Simulation summary

Task: estimate the DFT (PBE) result for cubic PbRuO3 in No. 221.
Answer: net magnetic moment μ 0.29 μ_B/atom

Q: What does SevenNet-l3i5 (machine-learned potential) give for rhombohedral CdMn2ZnTe4 in No. 160 (+0.8% uniaxial strain along [11-20])?
A: The volume per atom is 32.5 Å^3/atom.

Q: What does PBE+rVV10L give for ilmenite-type MgSnO3 in R-3?
A: The calculated Eg (direct) is 2.784 eV.

Q: What does HSE06@PBE give for trigonal LAO in No. 156?
A: The calculated bandgap energy is 3.50 eV.
Measurements on LaAlO3 (perovskite, R-3c) find a band gap of 5.6 eV.

Task: estimate the SevenNet-l3i5+D3(BJ) (machine-learned potential) result for orthorhombic Sc2ZrGeO7 in No. 36 (remark: without LO-TO splitting).
Answer: highest optical phonon frequency at Γ 784 cm⁻¹

Task: estimate the PBE+D3 result for monoclinic Li2GaAlO4 in No. 12 (+2% biaxial strain in the (001) plane, other dimensions held).
Answer: effective mass of electrons 0.44 m_e

Task: estimate the LDA (VWN) result for trigonal WMoSSe3 in No. 156.
Answer: calculated bandgap energy 0.67 eV

Task: estimate the DFT (PBE) result for CaTi2O4 in Cmcm (+0.8% uniaxial strain along [010]).
Answer: density of states N(E) averaged over approximately EF ± 0.4 eV 0.417 states/eV per atom, E_strained − E_unstrained 0.438 meV atom⁻¹ and uniaxial stress σ (positive in tension) 1.724 GPa